Calculated properties

Formula & Space group & Method & Total magnetic moment per atom [Bohr magnetons per atom] \\
\hline
Ni3IrAs3Se5 & P1 & OFR2 & 0.00 \\
NaSrZnSiC6 & R3m & r2SCAN meta-GGA & 0.00 \\
LiLa$_3$SnTe$_3$ & #11 & r2SCAN meta-GGA & 0.00 \\
Nb$_4$C$_3$Bi$_2$ & #164 & r2SCAN meta-GGA & 0.00 \\